Simulation summary

In$_{2}$O$_{3}$ in the amorphous state, H on metal at interstitial H (charge -1) by HSE06 on r²SCAN geometries (remark: such values missed their lab check, which had only other elements; a learned potential made the glass; some sites include a lasting rearrangement of the glass; most sites probably have a lower form) => mean magnitude of the ²H quadrupolar coupling constant C_Q over 16 sites 0.054 MHz, unsigned quadrupolar coupling C_Q of the ²H nucleus, lowest value among 16 sites 0.026 MHz, maximum magnitude of the ²H quadrupolar coupling constant C_Q over 16 sites 0.086 MHz, 1σ dispersion in the magnitude of C_Q (e²qQ/h) for ²H over 16 sites 0.018 MHz
monoclinic β-Ga$_{2}$O$_{3}$ (C2/m) with 1.67% of the O atoms replaced by F (9.5×10²⁰ cm⁻³), neutral dopants periodically arranged on C$_{s}$ sites adjoining 3 Ga (including 1 tetrahedral), undoped lattice constants from r2SCAN, SOC omitted by LAK on r²SCAN geometries (remark: not checked against measurements; another form is close in energy, and other methods may prefer it) => ε$_{F}$ − ε$_{c}$ for the undoped host with a jellium background at matched electron concentration 1.026 eV
amorphous In-Zn oxide (In:Zn = 1:3), O atom (bonded to 1 In and 3 Zn at 1.97 to 2.11 Å), defect-free, quenched sample 1 by r²SCAN (remark: such values missed their lab check; a learned potential made the glass) => ¹⁷O quadrupole coupling C_Q (eQV_zz/h) -2.39 MHz, electric field gradient asymmetry parameter 0.65
amorphous InGaZnO_x (In/Ga/Zn molar ratio 1/1/2), Zn atom (bonded to 5 O at 1.96 to 2.32 Å), defect-free, melt-quenched sample 4 by LAK on r²SCAN geometries (remark: such values missed their lab check; a learned potential made the glass) => C_Q (e²qQ/h) of ⁶⁷Zn -8.3 MHz
O$_{2}$/Rh(111) by detailed balance with unit sticking on RPBE//rev-vdW-DF2 (remark: the same calculation in rev-vdW-DF2 missed its lab check on binding energies; some starts fell apart, so it may be short-lived) => log10 of the desorption rate constant in s⁻¹ at 200 °C 7.3, log10 of the desorption rate constant in s⁻¹ at 300 °C 8.9, log10 of the desorption rate constant in s⁻¹ at 400 °C 10.0
c-BN, Y atom occupying a B lattice site, using elemental reference phases for the atomic chemical potentials by r²SCAN with HSE06 band edges (remark: not converged with the cell's size; not checked against measurements) => defect formation enthalpy with the Fermi energy at midgap 9.84 eV, favoured charge state with the Fermi energy at the middle of the band gap 0.00 e
wurtzite GaN containing 50 at.% scandium relative to total cations, film orientation (0001), 0% biaxial strain, Ga$_{24}$Sc$_{24}$N$_{48}$ simulation cell, one quasi-random structure by r²SCAN (remark: not checked against measurements) => a-axis lattice parameter 3.383 angstrom, c lattice parameter 5.137 angstrom
gas-phase reaction Ga(triaz)3 → Ga(triaz)2 + triaz, triaz: 1,3-diisopropyltriazenido by ωB97M-V//PBE0-D3(BJ) (remark: not checked against measurements) => bond strength as the dissociation enthalpy at T = 298 K 367.9 kJ/mol, Gibbs free energy of reaction at 298 K and 1 bar 295 kJ/mol, Gibbs free energy of reaction at 500 K and 1 bar 244 kJ/mol, Gibbs free energy of reaction at 700 K and 1 bar 193 kJ/mol
cleavage of adsorbed CH$_{3}$C(CH$_{2}$)(CH$_{3}$)N into adsorbed CH$_{3}$C(CH$_{2}$)CH$_{3}$ and one N adatom on the N-terminated (10$\bar{1}$1) face of epsilon-TaN by optB88-vdW//rev-vdW-DF2 (remark: the same calculation in rev-vdW-DF2 missed its lab check) => E$_{a}$ from the adsorbed reactant 0.66 eV
HO$_{2}$⁻ binding to [Cr(H$_{2}$O)$_{6}$]³⁺ in water (giving [Cr(HO$_{2}$)(H$_{2}$O)$_{5}$]²⁺ + H$_{2}$O), ligand, in any protonation state: peroxide by ωB97M-V/SMD//B3LYP-D4 with 12 explicit outer waters (remark: this method missed its lab check; the method's mean absolute error on like measurements is 1.8 log units) => log K for binding at 25 °C 8.4, standard Gibbs free energy change for the reaction at 25 °C -47.8 kJ/mol
perovskite-structured CaTiO$_{3}$, epitaxial (110) film, 0% in-plane biaxial strain, P$\bar{1}$ symmetry by r²SCAN+rVV10 (remark: not checked against measurements) => O character of the VBM 0.96, Ti weight at the conduction band minimum (CBM) 0.94, O weight at the conduction band minimum (CBM) 0.05
the reaction cyclo[CCH2CH2CHCCH2CH2CH]* + O* → cyclo[CCH2CH2CHCCHCH2CH]* + OH* on Ir(111) by harmonic transition-state theory on r²SCAN+rVV10//rev-vdW-DF2 (remark: the same calculation in rev-vdW-DF2 missed its lab check on barriers) => log₁₀(k$_{1}$/s⁻¹), forward step, per site with θ = 1 for each adsorbed reactant, T = 200 °C 0.8, log₁₀(k$_{1}$/s⁻¹), forward step, per site with θ = 1 for each adsorbed reactant, T = 300 °C 2.9, log₁₀(k$_{1}$/s⁻¹), forward step, per site with θ = 1 for each adsorbed reactant, T = 400 °C 4.5, log10 of the reverse rate coefficient in s⁻¹ per surface site at 300 °C, for unit coverages of the reacting species 1.6